Computed values

rev-vdW-DF2 gives the splitting of adsorbed CH3CH2C into adsorbed CH3CHC and one hydrogen adatom on the nitrogen-terminated (10-11) plane of epsilon-phase TaN (remark: this method missed its lab check; the barrier may be too low, as DFT didn't follow the whole path) an activation barrier relative to the adsorbed reactant of 0.54 eV.

r²SCAN+rVV10 gives the monoclinic polymorph of Hf0.5Zr0.5O2 (space group P21/c) (in-plane lattice fixed to the polar phase's (111) plane at +3% biaxial strain, most stable orientation of this phase, one Hf16Zr16O64 special quasirandom structure) an average volume per cation of 33.98 Å3 and an average in-plane normal stress, (σ1 + σ2)/2, tension positive of 0.8 GPa.

B3LYP-D4/C-PCM gives the intermediate in the aqueous cleavage of the Ge-N bond of Ge(OH)3-NHGeH3 (a cluster model of germanium oxynitride) by HF (3 further explicit waters, etchant at 1 mol/L, associative path; at this point: adduct) a Ge(central)–N(leaving) bond length of 2.002 Å, a Ge–F distance to the incoming group of 1.868 Å and an angle between the newly bound group and the leaving group at the reaction center of 180 deg.

rev-vdW-DF2 predicts that Si-terminated tetragonal WSi2(112) with one W atom 1.2 Å below the surface replaced by P (phosphorus relaxes away from the ideal site) (remark: this method missed its lab check on pure metals) has an E_subst for P replacing W, with μ(P) = E(PH3, gas) − (3/2)E(H2, gas) and μ(W) = E(solid W) per atom of 1.45 eV and a seg. energy (ref. like site at depth 5.1 Å, negative favors this site) of -2.09 eV.

rev-vdW-DF2 predicts that the band of the N-N stretch of NH2 bonded to N (mixed with the skeletal bend at Mo bonded to four F and two N; one mode per cell) at the reacting site after the step N-MoF5* + N2H4 → N-MoF4(NHNH2)* + HF (earlier: MoF6 binds at N-H and loses F as HF; one surface proton had also moved) on β-Si3N4(0001) (NH2: 6.0 nm⁻², NH: 6.0 nm⁻²) (1.5 nm² supercell) (remark: the product may have lower forms) has a d_avg of the bonds involved in the stretching mode of 1.382 Å.

r²SCAN+rVV10 predicts that one Al atom on free-standing monolayer 1H-WSe2 with a vacancy of one W and all its six Se neighbours (remark: this method missed its lab check; the empty opening is metastable) has an adsorption energy at the most stable site, relative to the isolated atom (positive = bound) of 6.33 eV, an energy at the most stable site relative to bulk Al of -2.59 eV and a lowest-energy-site energy with respect to an adatom on the pristine monolayer of -5.38 eV.

HSE06 on r²SCAN geometries predicts that a Ga atom (bonded to 4 O; 3.38 Å from the defect) at an O vacancy holding one H (charge +1; as H on metal; the missing O was bonded to 2 Ga and 1 Zn; nearest metals Zn at 2.2 Å, Ga at 2.2 Å, Ga at 2.4 Å, Zn at 2.8 Å and Ga at 3.2 Å) in amorphous form of InGaZnO4 (remark: such values missed their lab check; a learned potential made the glass) has a ⁷¹Ga NMR quadrupolar coupling parameter C_Q of -16.3 MHz.

scalar-relativistic r²SCAN gives a free pair of neutral nitrogen and molybdenum atoms (lowest state found, a positive value means Mo is the positive end of the dipole) a dipole moment at R = 1 Å of -2.06 D, a dipole moment at R = 1.1 Å of -1.14 D, a dipole moment at R = 1.2 Å of -0.16 D, a dipole moment at R = 1.3 Å of 0.79 D, a dipole moment at R = 1.4 Å of 1.65 D and a dipole moment at R = 1.5 Å of 2.39 D.